According to DFT-r2SCAN, Zr2ON2 [Ibca] has an electronic permittivity by r2SCAN of 7.26.